DFT results

When RbEuO2 (rubidium europium oxide) (space group No. 166) is calculated with PBEsol+U (remark: without LO-TO splitting), the highest-frequency Γ mode without LO–TO splitting is 447 cm^-1.